First-principles data

Calculations on monoclinic Al(SCN)S [P21/m, no. 11] with DFT (LDA) yield a ΔHf of -0.44 eV/atom.
With r2SCAN+rVV10, we obtain for WO2F2 [Cmcm] a ΔHf of -2.64 eV/atom.
With DFT (r2SCAN), we obtain for hexagonal Sr4NiPtCu2 [P-6m2, no. 187] a ΔHf of -0.27 eV/atom.
With DFT (r2SCAN), we obtain for tetragonal LuZrCN [P4/mmm, no. 123] a ΔHf of -1.48 eV/atom.